Calculated properties

Calculations on a Ga atom (with a share of the trapped electrons; neighbours O at 1.87, 1.87 and 1.97 Å; nearest metal Zn at 2.55 Å; 1.53 Å from the defect) at an O vacancy (charge 0; the missing O was bonded to 1 In, 1 Ga and 1 Zn; nearest metals Ga at 1.5 Å, Zn at 1.6 Å, In at 2.2 Å, Zn at 3.3 Å and Zn at 3.4 Å) in amorphous In-Ga-Zn oxide (In:Ga:Zn = 2:1:2) with LAK on r2SCAN geometries (remark: such values missed their lab check; a learned potential made the glass) yield a nuclear quadrupole coupling constant C_Q of ⁷¹Ga of 15.0 MHz and a quadrupolar asymmetry of 0.35.
Calculations on interstitial H near the interface of amorphous HfO2 on amorphous InGaZn4O7 (6.4 Å into the amorphous InGaZn4O7 from interface 2, bonded to 1 O at charge +1, bonded to 1 Ga at charge -1) with HSE06 (remark: one site in one model; shallow levels aren't counted) yield a q for E_VBM ≤ EF ≤ E_CBM in a-InGaZn₄O₇ of 1 e.
With rev-vdW-DF2, we obtain for CH₃C(CH₂)NCHC on Si-terminated NiSi₂(111) (remark: this method missed its lab check) a ΔEf (vs. CH₄(g), NH₃(g), H₂(g)) of 6.06 eV.
With RPA@PBEsol//r2SCAN+rVV10, we obtain for Si(100)-(2×1) with one NH₂ and one H on each dimer (NH₂ all on the same side of the row) and adsorbed HCl (coverage 0.85 per nm², intact) (remark: not checked against measurements; at best metastable, as a reacted form is lower in r2SCAN+rVV10) an adsorption energy, defined as E(adsorbate/surface) − E(surface) − E(free adsorbate) of -0.15 eV.
Calculations on Si–O bond cleavage in Si(OH)₃-OSiH₃ (a cluster model of SiO₂) by HF₂⁻ in aqueous solution (4 further explicit waters, etchant at 1 mol/L, associative path) with ωB97M-V/SMD//B3LYP-D4 (remark: this method missed its lab check; the change with temperature is unreliable) yield a ΔG‡ at 80 °C (maximum rise in G from the reactants or any prior minimum) of 63.6 kJ mol⁻¹ and a log10 of the reaction rate per bond in 1/s from the Eyring equation at 80 °C with 1 M etchant of 3.5.
Calculations on the SiO⁺ + F dissociation pathway of isolated SiOF⁺ with ωB97M-V//ωB97X-D3(BJ) (remark: not checked against measurements) yield an energy change on dissociation at 0 K of 4.91 eV.
With PBE0-D3(BJ)/SMD//B3LYP-D4 with no outer waters, we obtain for the aqueous conversion of [Sb(C2H4NO2)(OH)2(H2O)] (roughly square pyramidal, singlet, ligand bound by 1 amine N and 1 carboxyl O) to [Sb(C2H5NO2)(OH)3] (seesaw, singlet, ligand bound by 1 carboxyl O, protonated at amine N) (balanced by liquid water; ligand, in any protonation state: glycinate) (remark: not checked against measurements) a change in standard Gibbs free energy at 25 °C of -6.5 kJ mol⁻¹.
Calculations on the hydrogen interstitial complexed with a carbon-for-oxygen substitution (Hᵢ–C_O) in bixbyite In₂O₃ (Ia-3) (charge +1, atom: C with 1 H at 1.11 Å, 1 O at 1.50 Å and 2 In at 2.09 to 2.31 Å, part of the defect) with r2SCAN yield a C Bader charge q (ground state) of -0.25 e.
Calculations on an extra Ti atom in amorphous Ta50Si20N30 (relaxed from the largest voids, mean over sites) with r2SCAN (remark: a learned potential made the glass) yield a net Bader charge on Ti at the saddle point of the lowest-barrier jump of 1.25 e, a Bader volume of Ti at the transition state of the easiest hop of 10.5 Å^3, a magnetic moment of Ti at the easiest hop's saddle of 0.0 Bohr magnetons and a closest-atom distance from Ti at the transition state of the lowest-barrier diffusion hop of 2.11 angstrom.
Calculations on AlN (wurtzite), Ga content 12.5% and La content 12.5% of cation sites (stress-free, one quasi-random Al36Ga6La6N48 cell) with r2SCAN+rVV10 (remark: this method missed its lab check) yield a high-frequency relative permittivity ε∞ perpendicular to c of 5.10 and an out-of-plane optical dielectric constant (parallel to c) of 5.22.
Calculations on gaseous Mg(O2CH)⁻ (singlet, anion of: (formato)magnesium) with ωB97X-D3(BJ) yield a zero-point energy EZP of 0.604 eV, a lowest harmonic vibrational frequency of 93 cm^-1 and a highest harmonic vibrational frequency of 2900 cm^-1.
With r2SCAN+SOC + a Boltzmann size-effect model, we obtain for CuAu-type MgIn (averaged over orientations, single crystal with fully diffuse surfaces) (remark: not checked against measurements; its bulk resistivity comes from a calculation that missed its lab check) a ρ_film (5 nm, 295 K) of 13.9 μΩ-cm, a ρ_film (10 nm, 295 K) of 9.92 μΩ-cm, a ρ_film (20 nm, 295 K) of 7.74 μΩ-cm and a ρ_film (50 nm, 295 K) of 6.41 μΩ-cm.
With RPBE//rev-vdW-DF2, we obtain for the reaction Ni(CO)4* → Ni(CO)3* + CO* on Ni/Si-terminated NiSi(111) precovered with 5.2 Si per nm² (1.16 nm² cell) (remark: this method puts whole depositions too far uphill; the surface itself rearranges; an adsorbed state may be short-lived) an energy of reaction with all species adsorbed separately of -1.63 eV.
With r2SCAN, we obtain for an O atom (bonded to 2 In and 2 Ga; 2.92 Å from the defect) at interstitial H (charge -1; as a hydroxyl; nearest metals Ga at 2.3 Å, Zn at 2.5 Å, Zn at 2.5 Å, Zn at 2.5 Å and Ga at 2.6 Å) in amorphous In-Ga-Zn-O (In:Ga:Zn = 4:2:3) (remark: not checked against measurements; a learned potential made the glass; it may ionize in a larger cell; metals trap two of the electrons, and in HSE06 such forms are almost never as stable as charge +1; without the cell's charged background, about 0.2 eV higher per unit of positive charge; with the core hole its sign may differ) an O 1s binding energy shift in the initial-state approximation, relative to the O mean in the pristine film of 0.64 eV and an initial-state chemical shift of the O 1s XPS binding energy from the same atom's defect-free value of 0.08 eV.
Calculations on the gas-phase dissociation InMe2(StBu) → InMe2 + StBu with r2SCAN-D4//ωB97X-D3(BJ) (remark: not checked against measurements) yield a bond dissociation energy at 0 K of 3.07 eV.
With HSE06, we obtain for an iron-for-aluminum substitution (Fe_Al) in alpha-Al₂O₃ (R-3c) (in its lowest form at each charge) (remark: the supercell may bias an open shell's anisotropy; not checked against measurements) a lowest principal elastic dipole moment at charge -1 and EF = Ev (positive sign: defect expands the lattice) of 4.7 eV, an intermediate principal component of the defect elastic dipole in charge state -1, Fermi energy at the valence-band maximum, positive for a defect that expands the host of 14.0 eV and a largest elastic dipole eigenvalue at charge -1, Fermi energy at the valence-band maximum (positive if the lattice expands) of 15.2 eV.